{"formula": "Bi₂GaAlO₆", "sg": "R3", "case": "Sn_Bi (site 1 of 2), site fraction 1/8", "xc": "PBE0+D3(BJ)-ATM", "calculated E_LUMO − E_HOMO [eV]": 2.112, "net spin magnetic moment per cell [μ_B]": 1, "largest atomic spin magnetic moment [μ_B]": 0.179}
{"formula": "ordered CdS₀.₆Se₀.₄(112̄0) surface", "sg": "R3m", "case": "film thickness 6.4 Å", "xc": "DFT-PBE", "ionization potential (IP) [eV]": 5.80}
{"formula": "Al4P3As", "sg": "R3m", "case": "(11-20) surface, 9.8 Å film", "xc": "DFT-PBEsol", "ionization potential (IP) [eV]": 5.58}
{"formula": "B2 YRh", "sg": "Pm-3m", "case": "(110) surface, 7.2 Å film", "xc": "DFT-PBE", "work function [eV]": 3.66}
{"formula": "ordered Ta₀.₅Nb₀.₅N(112̄0) surface", "sg": "P6̄m2", "case": "film thickness 8.9 Å", "xc": "DFT-PBE", "N(E) within ~0.2 eV of E_F [states/eV per atom]": 0.361}
{"formula": "TiNbO₄(010) surface", "sg": "Cmmm", "case": "film thickness 13.4 Å", "xc": "DFT (LDA)", "specific surface energy [J/m2]": 0.75}
{"formula": "Sb₄SeS₃Te₂", "sg": "Pm", "xc": "DFT (LDA)", "calculated E_gap [eV]": 0.43}
{"formula": "MgZn4CdO6", "sg": "P3m1", "xc": "PBE+D4", "remark": "doubtful: it includes the strain energy of another functional's geometry", "alloy formation enthalpy from the P3m1 parent compounds MgZn₅O₆ and MgCd₅O₆ [meV/atom]": 11.12}